Calculations on ZnIn2SiO6 in R-3, rhombohedral with PBEsol yield a lowest zone-center optical phonon frequency (negative if imaginary) of 106.9 cm-1, an average high-frequency dielectric constant of 4.747, a Tr(κL)/3 at 300 K of 3.323 W/mK, a lattice thermal conductivity perpendicular to the c axis at 300 K of 3.242 W/mK, a lattice thermal conductivity parallel to c (300 K) of 3.486 W/mK and a mean phonon thermal conductivity κph at 300 K, excluding phonon-isotope scattering of 3.330 W/mK.